Computed values

According to r2SCAN+D3(BJ), Ir substituting for Se (site 1 of 2) in γ-InSe (R3m) (7.14% Ir) has an a of 4.057 Å, a c lattice constant of 23.48 Å, an average nearest-neighbor distance at the 3-coordinate dopant site of 2.609 Å and a change in cell volume per atom of -5.635 %. At the PBEsol level, CuSeO4 (Pnma) shows an a of 8.837 Å, a b of 6.671 Å and a c lattice constant of 5.000 Å. According to r2SCAN, K2FeGeTe4 (No. 121) has an a of 8.596 Å and a c lattice constant of 7.121 Å. At the PBEsol level, a (110) film of Sn (about 8 Å thick) shows an a of 5.993 Å, a b of 8.476 Å, a nearest-neighbor distance averaged over all atoms of 3.026 Å and a z_max − z_min of the atomic positions of 7.471 Å. According to r2SCAN, Hf3TiC2N2 (C2/m) has an a of 5.540 Å, a b of 3.199 Å and a c lattice constant of 20.90 Å. At the r2SCAN level, ordered Cd0.75Zn0.25Se (No. 215) shows an a of 6.022 Å. According to r2SCAN, Mg replacing Ag (MgAg) in Ag2CdGeSe2Te2 (No. 5) (1 in 8) has an a of 13.76 Å, a b of 6.178 Å, a c lattice constant of 6.148 Å, an average nearest-neighbor distance at the 4-coordinate dopant site of 2.699 Å and a change in cell volume per atom of 0.954 %. According to PBEsol, SnSTe (Imma) has an a of 7.359 Å, a b of 8.387 Å, a c lattice constant of 10.67 Å, a volumetric mass density of 5.616 g cm⁻³, a nearest-neighbor distance averaged over all atoms of 2.715 Å and a smallest interatomic separation of 2.586 Å. According to r2SCAN, lithium barium niobium oxide (LiBa3Nb2O9) (No. 164) has an a of 5.815 Å and a c lattice constant of 7.185 Å. According to r2SCAN, magnesium rhodium cobalt silicide (MgRhCoSi) (No. 216) has an a of 5.812 Å, a volumetric mass density of 7.248 g cm⁻³, a nearest-neighbor distance averaged over all atoms of 2.517 Å and a smallest interatomic separation of 2.517 Å. According to r2SCAN, In3PSb2 (No. 156) has an a of 4.485 Å and a c lattice constant of 22.02 Å. According to r2SCAN, Mo replacing Cr (MoCr) (13-fold site) in Cr-Rh compound Cr5Rh (No. 123) (1 in 20) (remark: doubtful) has an a of 2.979 Å, a c lattice constant of 9.057 Å, an average nearest-neighbor distance at the 13-coordinate dopant site of 2.755 Å and a change in cell volume per atom of 1.329 %. According to r2SCAN, Ga replacing Ge (GaGe) in Hf2GeSb (No. 194) (1 in 8) has an a of 3.931 Å, a c lattice constant of 13.17 Å, an average nearest-neighbor distance at the 6-coordinate dopant site of 2.693 Å and a change in cell volume per atom of 0.109 %. According to r2SCAN, Y replacing Sc (YSc) (site 4 of 4) in ordered Sc0.5Ga0.125Al0.375N (No. 8) (1 in 8) has an a of 11.55 Å, a b of 3.358 Å, a c lattice constant of 11.56 Å, an average nearest-neighbor distance at the 4-coordinate dopant site of 2.204 Å and a change in cell volume per atom of 2.043 %. According to r2SCAN, a sheet of CrPO5 has an a of 5.790 Å and a z_max − z_min of the atomic positions of 5.827 Å. At the PBEsol level, yttrium zirconium nitride (Y2Zr2N3) (No. 12) shows an a of 11.34 Å, a b of 3.369 Å, a c lattice constant of 5.718 Å and a β angle of the conventional unit cell of 104.6 degrees.